DFT results

[HSE06+D3] PbW2O7 [Cmc21]: calculated smallest direct gap = 2.52 eV, ρ_calc = 9.12 g/cm3, energy above the convex hull of competing phases = 149 meV per atom
[HSE06] Na5Pb2Cl13 [#2]: calculated smallest direct gap = 2.31 eV
[HSE06] SnF3 [#148]: calculated smallest direct gap = 4.74 eV
[r²SCAN] HfZrO4 [P-4m2]: calculated smallest direct gap = 4.91 eV
[HSE06] BaCuN [#15]: calculated smallest direct gap = 0.53 eV
[HSE06] CdInBr3 [#62]: calculated smallest direct gap = 2.91 eV
[HSE06] Na2NiH6 [#225]: calculated smallest direct gap = 4.89 eV
[HSE06] NdCdPO [#166] (remark: 4f levels left out): calculated smallest direct gap = 2.01 eV
[HSE06] RbPmF4 [#123] (remark: 4f levels left out): calculated smallest direct gap = 8.84 eV
[vdW-DF-cx] YTeCl [#11]: calculated smallest direct gap = 1.62 eV
[r²SCAN] Li2Hf(CN2)3 [#167]: calculated smallest direct gap = 3.07 eV
[HSE06] K2Zn2Be2Si3O11 [#74]: calculated smallest direct gap = 5.53 eV
[HSE06] NaCl-type rubidium iodide: calculated smallest direct gap = 4.93 eV [observed: band gap = 6.1 eV (rocksalt)]
[HSE06] NaAlSe2 [I4/mcm]: calculated smallest direct gap = 3.51 eV
[HSE06] Rb2PtH6 [#186]: calculated smallest direct gap = 5.49 eV
[HSE06] Cs2TeSe3 [Pnma]: calculated smallest direct gap = 2.36 eV
[HSE06] orthorhombic sodium amide: calculated smallest direct gap = 3.32 eV
[HSE06] TlScO2 [#59]: calculated smallest direct gap = 0.96 eV
[HSE06] Sr2CaTeO6 [#12]: calculated smallest direct gap = 5.48 eV
[HSE06] CuThNTe [P4/nmm]: calculated smallest direct gap = 1.82 eV
[HSE06+D3] PbGe3O6 [#147]: calculated smallest direct gap = 3.65 eV, ρ_calc = 6.20 g/cm3, energy above the convex hull of competing phases = 93 meV per atom
[HSE06] β-zirconium nitride iodide: calculated smallest direct gap = 2.75 eV
[HSE06] HfBr2F2 [P4/mmm]: calculated smallest direct gap = 3.92 eV
[HSE06] SrZn2O3 [#71]: calculated smallest direct gap = 3.65 eV
[HSE06] BaBe2O3 [#166]: calculated smallest direct gap = 5.43 eV
[r²SCAN] Rb5TeCl3 [#160]: calculated smallest direct gap = 2.16 eV
[HSE06] iron dioxide [#136]: calculated smallest direct gap = 2.31 eV
[HSE06] stillwellite-type BaBAsO5: calculated smallest direct gap = 5.82 eV
[HSE06] SrBe3O4 [#190]: calculated smallest direct gap = 5.72 eV
[HSE06+D3] chalcopyrite copper aluminum diselenide: calculated smallest direct gap = 2.48 eV, ρ_calc = 4.92 g/cm3, energy above the convex hull of competing phases = -50 meV per atom [observed: band gap = 2.7 eV, density = 4.7 g/cm³ (chalcopyrite)]
[HSE06] Ca3Pb2Bi2O12 [#148]: calculated smallest direct gap = 2.75 eV
[HSE06] Pb3(BO3)2 [#12]: calculated smallest direct gap = 3.91 eV